HSE06 on r2SCAN geometries predicts that an In atom (bonded to 6 O; 2.63 Å from the defect) at interstitial H (charge +1; as a hydroxyl; nearest metals In at 2.6 Å, In at 2.6 Å, In at 2.7 Å, In at 2.8 Å and Zn at 3.5 Å) in amorphous In-Ga-Zn-O (In:Ga:Zn = 5:1:6) (remark: such values missed their lab check, which had only other elements; a learned potential made the glass; includes a lasting rearrangement of the glass) has a C_Q (e²qQ/h) of ¹¹⁵In of -207 MHz. HSE06 on r2SCAN geometries predicts that an In atom (bonded to 6 O at 2.17 to 2.25 Å) in amorphous InGaZnO4 (defect-free, quenched sample 4) (remark: such values missed their lab check, which had only other elements; a learned potential made the glass) has a C_Q (e²qQ/h) of ¹¹⁵In of 160 MHz. LAK on r2SCAN geometries gives an In atom (bonded to 6 O at 2.12 to 2.27 Å) in amorphous In-Ga-Zn-O (In:Ga:Zn = 1:1:2) (defect-free quenched configuration #5) (remark: such values missed their lab check, which had only other elements; a learned potential made the glass; the sign means little, as η is near 1) a C_Q (e²qQ/h) of ¹¹⁵In of -198 MHz. HSE06 on r2SCAN geometries gives an In atom (bonded to 5 O and 1 H; to 6 O without the defect; 2.08 Å from the defect) at an O vacancy holding one H (charge +1; as H on metal; the missing O was bonded to 3 In and 1 Zn; nearest metals Zn at 1.9 Å, In at 2.2 Å, In at 2.4 Å, In at 2.6 Å and In at 3.5 Å) in amorphous In-Ga-Zn-O (In:Ga:Zn = 2:1:1) (remark: such values missed their lab check, which had only other elements; a learned potential made the glass) a C_Q (e²qQ/h) of ¹¹⁵In of -245 MHz.